Calculated properties

a-Al<sub>2</sub>O<sub>3</sub> (7.2 OH/nm²), F atom (bonded to C, and to Al of the surface) of intact adsorbed CH3F, at a coverage of 0.90/nm² / r2SCAN+rVV10 (remark: one small patch, and a learned potential made the glass; the surface is metastable, as it has a lower form) / F–C bond length 1.44 Å / F–Al(surf) bond length 2.04 Å / height h above the top non-H atom of the adsorbate-free slab -0.1 Å
CH<sub>3</sub>-functionalized α-cristobalite SiO<sub>2</sub>(101) with 4.9 Si–CH<sub>3</sub> sites/nm², F atom (bonded to C of the surface) of reacted F2 (split into CH3F (with CH3 from the slab, with no bond to the surface) and F (on Si)), at a coverage of 0.61/nm² / r2SCAN+rVV10 (remark: other products may be lower) / F–C(surf) bond length 1.40 Å / height h above the top non-H atom of the adsorbate-free slab 1.6 Å